First-principles data

## PbSnZr2O6 in R3m, no. 160
DFT-PBE results
remark: doubtful
hole effective mass (harmonic mean over directions): 0.995 m_e

## HfSn3S8 in R-3m, no. 166
DFT-PBE results
hole effective mass (harmonic mean over directions): 1.040 m_e

## Sr2AlSbO6 in Fm-3m
DFT-PBEsol results
hole effective mass (harmonic mean over directions): 0.909 m_e

## HfSiO4 in Cmmm, no. 65, P = 6 GPa
DFT-r2SCAN results
hole effective mass (harmonic mean over directions): 1.621 m_e

## ordered CdSn0.5Ge0.5O3 in R3, no. 146
DFT (LDA) results
remark: doubtful
hole effective mass (harmonic mean over directions): 2.398 m_e

## MgPb2S2Se in Immm
SCAN results
hole effective mass (harmonic mean over directions): 0.248 m_e

## ordered Ba0.5Ca0.5ZrO3 in Amm2, no. 38
DFT-PBEsol results
remark: doubtful
hole effective mass (harmonic mean over directions): 1.846 m_e

## ordered Ba0.5Sr0.5TiO3 in Pmm2, no. 25, +2.4% uniaxial strain parallel to [001]
DFT-r2SCAN results
remark: doubtful
hole effective mass (harmonic mean over directions): 1.250 m_e

## Ga7P4As3 in R3
DFT (LDA) results
hole effective mass (harmonic mean over directions): 0.147 m_e

## cubic SnTiO3
WC results
hole effective mass (harmonic mean over directions): 0.337 m_e

## HfSnS4 in P3m1, no. 156, applied [1-100]–[11-20] shear of +1.5%
DFT (LDA) results
hole effective mass (harmonic mean over directions): 0.664 m_e
E_strain: 0.855 meV per atom
stress in shear: 0.842 GPa

## TaO2F in P4/mmm, no. 123
DFT-PBE results
remark: doubtful
hole effective mass (harmonic mean over directions): 1.803 m_e

## PbHgTe2 in P3m1, no. 156
DFT-PBEsol results
hole effective mass (harmonic mean over directions): 0.426 m_e

## In2NBr in R3m, at 4 GPa
DFT-PBEsol results
hole effective mass (harmonic mean over directions): 0.641 m_e

## ordered LiTa0.5Nb0.5O3 in P4/m, no. 83, P = 10 GPa
MS2 results
hole effective mass (harmonic mean over directions): 1.777 m_e

## ordered ZnS0.5Se0.5 in P3m1, no. 156, +0.75% (0001) biaxial strain
DFT-r2SCAN results
hole effective mass (harmonic mean over directions): 0.381 m_e
E_strain: 0.968 meV per atom
⟨σ∥⟩ (tension positive): 1.073 GPa